r²SCAN+D3(BJ)-ATM gives L12 titanium trialuminide an electronic density of states near the Fermi level (within about 0.4 eV) of 0.509 states/eV per atom. SOGGA gives a neutral H interstitial defect (H(i)) in Hf3Zr3NiSb2 (P31m, No. 157) (cell size N_atoms = 27) an electronic density of states near the Fermi level (within about 0.4 eV) of 0.681 states/eV per atom. r2SCAN meta-GGA gives a neutral vacancy on the Ni sublattice (V(Ni)) in Sr2NiCu (R3m, No. 160) (cell size N_atoms = 28) an electronic density of states near the Fermi level (within about 0.4 eV) of 0.664 states/eV per atom. rev-vdW-DF2 gives Pt2Sn3 (P63/mmc, No. 194) an electronic density of states near the Fermi level (within about 0.4 eV) of 0.334 states/eV per atom. HSE06 hybrid DFT gives a neutral vacancy on the Al sublattice (V(Al)) (next to 9 Al, 1 Ru and 2 Y) in YRuAl11 (P-1, No. 2) (cell size N_atoms = 26) an electronic density of states near the Fermi level (within about 0.4 eV) of 0.329 states/eV per atom. DFT-LDA gives BaOs4Sb12 skutterudite an electronic density of states near the Fermi level (within about 0.4 eV) of 0.736 states/eV per atom. DFT (PBEsol) gives LaIrAl (Pnma) an electronic density of states near the Fermi level (within about 0.4 eV) of 0.585 states/eV per atom. SCAN+rVV10 gives Y4RhAl (F-43m) an electronic density of states near the Fermi level (within about 0.4 eV) of 0.787 states/eV per atom. DFT (PBEsol) predicts that a Co-for-Ni substitution (Co(Ni)) in PtNi2Cu5 (Pbam, No. 55) (site fraction 1/8) has an electronic density of states near the Fermi level (within about 0.4 eV) of 0.866 states/eV per atom, a spin polarization near the Fermi level of -12.70 %, a net spin magnetisation per cell of 1.883 Bohr magnetons and a highest spin moment of any atom of 1.573 Bohr magnetons. r²SCAN+rVV10 gives W substituting for Ga in D019 Mn3Ga (P63/mmc) (1 in 6) (remark: not the ground state; doubtful) an electronic density of states near the Fermi level (within about 0.4 eV) of 0.714 states/eV per atom, a spin polarization near the Fermi level of -40.48 %, a net spin magnetisation per cell of 60.98 Bohr magnetons and a highest spin moment of any atom of 3.611 Bohr magnetons. SOGGA gives an As substitutional (As(Cr)) in α-chromium (site fraction 1/32) an electronic density of states near the Fermi level (within about 0.4 eV) of 0.749 states/eV per atom. DFT (PBEsol) predicts that Pb substituting for Al (next to 6 Al, 2 Cu and 6 Ru) in Ru5CuAl6 (C2/m) (1 in 12) has an electronic density of states near the Fermi level (within about 0.4 eV) of 0.514 states/eV per atom. rev-vdW-DF2 gives a neutral vacancy on the Si sublattice (V(Si)) (site 6 of 6) in SnSi3C2Ge2 (P3m1, No. 156) (cell size N_atoms = 48) an electronic density of states near the Fermi level (within about 0.4 eV) of 0.141 states/eV per atom. r2SCAN meta-GGA gives Ti2NbAl5 (I4/mmm, No. 139) an electronic density of states near the Fermi level (within about 0.4 eV) of 0.547 states/eV per atom. r²SCAN+D3(BJ) predicts that a neutral vacancy on the Mo sublattice (V(Mo)) in TiMoS3Se (R3m, No. 160) (cell size N_atoms = 24) has an electronic density of states near the Fermi level (within about 0.4 eV) of 0.463 states/eV per atom. r²SCAN+rVV10 predicts that a neutral Co self-interstitial (Co(i)) in CoAl2 (P4/mmm, No. 123) (cell size N_atoms = 24) has an electronic density of states near the Fermi level (within about 0.4 eV) of 0.399 states/eV per atom.